| compound | space group | method | remark | Sb2AsPF–Sb2AsNF mixing energy (C2/m endmembers as reference) [meV/atom] |
|---|---|---|---|---|
| Sb4As2PNF2 | No. 8 | revPBE+D3(BJ) | doubtful: the cell and its end members may not have kept one structure | 33.87 |